First-principles data

With CCSD(T)-corrected RPA+rSE//r²SCAN+rVV10, we obtain for SiMe3(NMe2) adsorbed on α-cristobalite SiO2(101) with 4.9 Si-CH3 per nm² (non-dissociative adsorption, θ = 0.61 nm⁻²) (remark: not checked against measurements) an adsorption energy (negative if bound) of -0.38 eV.